Simulation summary

Compound; Symmetry; Theory; Theoretical Eg [eV]
Zr6IrSb2; No. 189; DFT (r2SCAN); 0.00